Computed values

Fe2Ni3 in I4/mmm
functional: r²SCAN
modulus of rigidity (G): 88 GPa
Young's modulus of elasticity: 231 GPa

WBe12 in #139, (110) face
functional: r²SCAN
remark: on (110), next to Be
r2SCAN final-state (FS) energy of H2 split into neighbouring adsorbates: -1.78 eV

corundum-type Rh2O3
functional: HSE
theoretical smallest direct gap: 2.71 eV
lab value: Rh2O3 (III, Pbca): band gap 1.2 eV

Nd3TlN in #221
functional: r²SCAN
mass density: 8.54 g/cm3
decomposition energy ΔEd (compound minus competing phases): -95 meV/atom
DOS(EF): 0.35 per eV per atom

LaMg2Ni9 in R-3m, (01-15) surface
functional: r²SCAN
surface formation energy: 1.78 J m-2

Mg3MoO6 in #148, carriers: electrons
functional: HSE
me* (HSE06, lightest direction): 2.92 m_e
me* (HSE06, heaviest direction): 3.37 m_e
assured electron density-of-states effective mass (HSE06): 6.01 m_e
n-type Fermi surface complexity factor Nv*K* from HSE06: 3.6
assured electron complexity factor (HSE06): 3.6
minimum vertical separation between the two lowest conduction bands near the CBM (HSE06): 0.02 eV

Fe5Ge in #164, (01-12) face, slab: large
functional: RPBE
RPBE-calculated carbon adsorption energy ΔE_C*: 1.09 eV
RPBE-calculated oxygen adsorption energy ΔE_O*: -0.63 eV
ΔE_C* − ΔE_O* (RPBE): 1.72 eV

RbCdBr3 in Pnma, (101) surface
functional: r2SCAN+rVV10
surface formation energy: 0.27 J m-2

Hg8Cd3MoTe12 in #1
functional: r2SCAN+rVV10
modulus of rigidity (G): 11 GPa
Young's modulus of elasticity: 31 GPa

CoMnAs2O6 in #15
functional: r2SCAN+U
mass density: 4.80 g/cm3
decomposition energy ΔEd (compound minus competing phases): 135 meV/atom

half-Heusler TiPtSn
functional: r2SCAN+rVV10
formation energy E_f of the most favorable swap defect between two different elements: 2.91 eV

ErNiAl4 in #63
functional: r2SCAN, from the Fermi surface
direction-averaged plasma frequency: 4.45 eV

312 MAX phase Ti3GeC2
functional: r²SCAN
elongation of the Wulff shape: 1.34
Wulff shape flatness: 1
fraction of the Wulff shape covered by the predominant {hkl} family: 43 %
average surface energy γ_avg of the Wulff particle: 2.29 J m-2
5 nm particle formation energy: -0.725 eV/atom
sphericity of the Wulff shape: 0.93

Lu3Ga5O12 garnet, Au_{i}
functional: the study of a defect (r2SCAN, against HSE06's band edges)
mid-gap defect formation energy in the most favourable chemical-potential limit: 5.58 eV
interstitial E_f at EF = Eg/2 (elemental chemical potential): 5.58 eV

Pd2AgBi in #51
functional: r2SCAN+rVV10
remark: with spin-orbit coupling
decomposition energy ΔEd (compound minus competing phases): 83 meV/atom

Ba2CaBi2 in #36, Sr_{i}
functional: a hydrogen-like model (on r2SCAN+rVV10's band mass)
remark: a hydrogen-like estimate
DD-RSH-CAM donor ionization energy: 0.02 eV
DD-RSH-CAM energy separation between the deepest defect level and the nearer of the VBM and CBM: 0.09 eV

RuC4O4 in Ibam, Li on Ru's site
functional: the study of a defect in HSE06 (with r2SCAN+rVV10's lattice and size correction)
donor level below the CBM (HSE06): 2.61 eV
defect acceptor ionization energy EA − EV calculated with HSE06: 1.22 eV
min(ET − EV, EC − ET) for the deepest defect level in HSE06: 1.22 eV

ZnHfN2 in #156, F_{i}
functional: r2SCAN, against HSE06's band edges
defect donor level below the conduction band edge: 2.49 eV
acceptor ionization energy ΔEA from the valence band edge: 0.86 eV
depth ΔE of the deepest defect level from the closer of Ec and Ev: 0.86 eV

Ag2CdSnTe4 in #121
functional: a fit to the RPA's screening (on r2SCAN's bands)
screening parameter: 1.13 Å⁻¹

CaAg2Se2 in #164, (10-11) face
functional: r2SCAN+rVV10
depth of the conduction band minimum below the vacuum level in semilocal DFT: 4.01 eV
ionization potential (semilocal DFT): 5.02 eV

Ce3Pd4Si4 in #71, (114) face
functional: RPBE
RPBE-calculated hydrogen adsorption energy ΔE_H*: -0.41 eV
RPBE-calculated sulfur adsorption energy ΔE_S*: -2.10 eV
ΔE_H* − ΔE_S* (RPBE): 1.69 eV

Ba2P2O7 in #62, (011) face
functional: r2SCAN+rVV10
ionization energy: 5.16 eV

HgCd3Se4 in #215
functional: G₀W₀@r2SCAN
theoretical G₀W₀ quasiparticle band gap: 1.14 eV

SrPdZn in #62
functional: r²SCAN
mass density: 6.46 g/cm3
decomposition energy ΔEd (compound minus competing phases): -11 meV/atom
cohesive energy: 3.02 eV/atom
DOS(EF): 0.37 per eV per atom

Hf2AlN MAX phase in #194, H_{i}
functional: r²SCAN
binding energy Eb of one inserted H atom: 0.15 eV
volume occupied by a single inserted H atom: -0.1 Å^3
change in the cell's net magnetic moment due to a single hydrogen interstitial: 0.00 μB

Cs4KLiGa2F12 in #166
functional: r2SCAN+rVV10
mass density: 4.59 g/cm3
decomposition energy ΔEd (compound minus competing phases): -5 meV/atom
cohesive energy: 4.26 eV/atom

LuNi4B in #191, (0001) face, without spin polarization
functional: RPBE
surface formation energy: 1.66 J m-2

BaZnBi2 in #139
functional: GGA-PBEsol
mean atomic volume: 30.7 Å^3/atom

Rb2Cd2O3 in P21/c, neutral Cd vacancy
functional: r²SCAN
net magnetic moment of the vacancy supercell relative to the pristine supercell: 0.00 μB

BaSnF4 in P4/nmm
functional: the RPA on formation and cohesion (on r2SCAN's orbitals)
cohesive energy in the random-phase approximation: 4.59 eV/atom

Li4PdSn in P3m1
functional: r²SCAN
mean atomic volume: 16.5 Å^3/atom

MgIn2GeN4 in #7
functional: r²SCAN
formation energy from the elements: -0.41 eV/atom